DFT results

We ran r2SCAN on Ta$_{3}$UPa$_{2}$C$_{6}$ (P6$_{3}$/mcm) and found that its incompressibility is 248 GPa.
When interstitial H in Zr5In7Ga5Sn3 (I4/m) is calculated with r2SCAN, the interstitial hydrogen binding energy is -0.76 eV, the change in cell volume induced by one extra hydrogen atom is 5.6 Å3 and the change in the cell's net magnetic moment due to a single hydrogen interstitial is 0.00 μ_B.
When CuPt$_{14}$Ge (P4/mmm) is calculated with r2SCAN, the density is 19.76 g/cc, the energy above the convex hull of competing phases is 22 meV per atom, the cohesive energy of the solid is 5.56 eV/atom and the total density of states (TDOS) at E$_{F}$ is 1.23 per eV per atom.
We ran HSE06 on AlPoAt (Pnma) and found that its theoretical min. direct gap is 2.06 eV.
When WMgCa$_{2}$O$_{6}$ (P2$_{1}$/c) is calculated with r2SCAN, the net magnetization is 0.00 Bohr magnetons per atom.
We ran r2SCAN+U on NiPtO3 (P-1) and found that its incompressibility is 215 GPa.
We ran r2SCAN on VNbO$_{5}$ (Pnma) and found that its density is 3.22 g/cc, its energy above the convex hull of competing phases is -26 meV per atom and its cohesive energy of the solid is 6.33 eV/atom.
When NiAl3 (Cmcm) is calculated with r2SCAN, the density is 4.02 g/cc, the energy above the convex hull of competing phases is 47 meV per atom, the cohesive energy of the solid is 4.22 eV/atom and the total density of states (TDOS) at E$_{F}$ is 0.29 per eV per atom. Experiment gives NiAl3 (ε, Pnma) a density of 3.95 g/cm³.
When BaSnO (P4/nmm) is calculated with r2SCAN+rVV10, the cell volume per atom is 23.9 Å^3/atom.
We ran the study of a defect (r2SCAN, against HSE06's band edges) on a hydrogen interstitial (H$_{i}$) in Ge$_{3}$SiO$_{8}$ (Cmmm) and found that its E$_{f}$(defect) at E$_{F}$ = (E$_{V}$ + E$_{C}$)/2 for the most favorable chemical potentials is 0.88 eV.
We ran r2SCAN+rVV10 on a neutral tellurium vacancy defect (Vac$_{Te}$) in Rh$_{3}$InTe$_{2}$S$_{3}$ (P2$_{1}$2$_{1}$2$_{1}$) and found that its net moment change per monovacancy (ΔM$_{vac}$) is 0.00 μ_B.
We ran r2SCAN on Pd8AsS7 (P1) and found that its G is 25 GPa and its E-modulus is 70 GPa.